Si (001) (2×1 phase, H-capped elsewhere), band of the Ge-H stretch of GeH bonded to three Si (one mode per cell) at the reacting site before the step Br* + H* → HBr(g) (at neighbouring atoms of two dimers in one row (Ge-Br and Ge-H)), cell covering 2.4 square nanometres by r²SCAN+rVV10 -> average bond length for the stretching mode 1.535 Å, Cartesian interatomic force constant along the bond 15.4 eV/Å²
amorphous InGaZnO<sub>4</sub> surface carrying 6.9 × 10¹⁴ OH/cm², band of the Ga-O stretch of O bonded to Ga and Si (mixed with the symmetric Si-C stretch of CH3 bonded to Si; Si-O stretch of O bonded to Ga and Si; one mode per cell) at the reacting site before the step O-H* + O-SiMe2(NMe2)* → (O)2SiMe2* + HNMe2 (earlier: SiMe2(NMe2)2 binds at O-H and loses NMe2 as HNMe2), cell covering 1.2 square nanometres by r²SCAN+rVV10 (remark: one small patch, and a learned potential made the glass) -> average bond length for the stretching mode 1.801 Å, Cartesian interatomic force constant along the bond 16.8 eV/Å², relative contribution of the named vibration to the band 39 %
α-cristobalite SiO2(101) with 4.9 single silanols per nm², band of the symmetric Si-C stretch of CH3 bonded to Si (mixed with the symmetric Si-O stretch of O bonded to two Si; one mode per cell) at the reacting site before the step O-SiMe3* + Al2Me6 → O-Al2Me5* + SiMe4 (earlier: SiMe3(NMe2) binds at O-H and loses NMe2 as HNMe2), 1.6 nm² cell by PBEsol -> average bond length for the stretching mode 1.864 Å
clean Mo(110) surface, band of the O-C stretch of CH3 bonded to O (one mode per cell) at the reacting site before the step OMe* → O* + CH3* (earlier: OMe is adsorbed alone), cell covering 1.1 square nanometres by r²SCAN+rVV10 -> average bond length for the stretching mode 1.438 Å, Cartesian interatomic force constant along the bond 17.3 eV/Å²
β-Si3N4(0001) with 6.0 NH2 and 6.0 NH per nm², band of the antisymmetric Si-N stretch of N bonded to Hf and three Si (mixed with the Si-N stretch of NH bonded to Hf and Si; the lower in wavenumber of 2 such; one mode per cell) at the reacting site after the step N-Hf(NH2)(NMe2)2* + NH3 → N-Hf(NH2)2(NMe2)* + HNMe2 (earlier: Hf(NMe2)4 binds at N-H and loses NMe2 as HNMe2, then NH3 replaces the grafted group's NMe2 with NH2, releasing HNMe2), 1.5 nm² cell by r²SCAN+rVV10 (remark: the product may have lower forms) -> average bond length for the stretching mode 1.759 Å, Cartesian interatomic force constant along the bond 13.9 eV/Å², relative contribution of the named vibration to the band 42 %
clean Si<sub>0.5</sub>Ge<sub>0.5</sub>(001)(2×1), band of the Si-H stretch of SiH3 bonded to Si (the lower in wavenumber of 2 such; one mode per cell) at the reacting site after the step Si2H6(g) → Si2H5* + H* (at the two atoms of one dimer (bare Si and bare Si)), cell covering 2.5 square nanometres by r²SCAN+rVV10 (remark: the product may have lower forms) -> average bond length for the stretching mode 1.492 Å, Cartesian interatomic force constant along the bond 15.7 eV/Å²
AlN(10-10), with one OH on each top Al and one H on each top N, band of the O-H stretch of hydrogen-bonded OH bonded to Al and Hf (one mode per cell) at the reacting site after the step O-H* + Hf(NMe2)4 → O-Hf(NMe2)3* + HNMe2, 0.9 nm² cell by r²SCAN+rVV10 (remark: the product may have lower forms) -> average bond length for the stretching mode 0.976 Å, H···O H-bond distance 1.98 Å
amorphous HfO2 with 6.7 OH per nm², band of the Hf-Cl stretch of Cl bonded to Hf (mixed with the antisymmetric Hf-O stretch of OH bonded to two Hf; Hf-O stretch of OH bonded to two Hf; 2 modes per cell) at the reacting site before the step O-H* + O-HfCl3* → (O)2HfCl2* + HCl (earlier: HfCl4 binds at O-H and loses Cl as HCl), 1.2 nm² cell by PBEsol (remark: one small patch, and a learned potential made the glass) -> average bond length for the stretching mode 2.345 Å
bare (10-10) facet of GaN, band of the antisymmetric Si-C stretch of CH3 bonded to Si (mixed with the rock of CH3 bonded to Si; the lower in wavenumber of 2 such; one mode per cell) at the reacting site after the step SiMe3(NMe2) → SiMe3* + NMe2*, cell covering 1.0 square nanometres by r²SCAN+rVV10 (remark: the product may have lower forms) -> average bond length for the stretching mode 1.882 Å, Cartesian interatomic force constant along the bond 13.6 eV/Å², relative contribution of the named vibration to the band 52 %
clean Ru(0001) surface, band of the C-H stretch of CH3 bonded to Ru and Si (the higher in wavenumber of 2 such; 2 modes per cell) at the reacting site after the step SiHMe3 → SiMe3* + H*, cell covering 1.0 square nanometres by rev-vdW-DF2 (remark: the product may have lower forms) -> average bond length for the stretching mode 1.103 Å
hydroxyl-terminated α-Al<sub>2</sub>O<sub>3</sub>(0001) (15.3 μ-OH/nm²), band of the antisymmetric Si-C stretch of CH3 bonded to Si (mixed with the Al-O stretch of OH bonded to two Al; rock of CH3 bonded to Si; 2 modes per cell) at the reacting site before the step O-SiMe3* + TiCl4 → O-TiCl3* + SiMe3Cl (earlier: SiMe3(NMe2) binds at O-H and loses NMe2 as HNMe2), cell covering 1.4 square nanometres by PBEsol -> average bond length for the stretching mode 1.886 Å